Simulation summary

Task: estimate the r2SCAN+rVV10 result for an O atom (bonded to 3 Ru of the surface; one of 3 alike) of reacted O3 (split into 3 × O (on Ru)) on clean (0001) surface of ruthenium (coverage 0.99 per nm²) (remark: other products may be lower).
Answer: shortest bond length O-Ru (to the surface) 1.96 Å, longest bond length O-Ru (to the surface) 2.03 Å and height above the adsorbate-free surface's top heavy atom 1.2 Å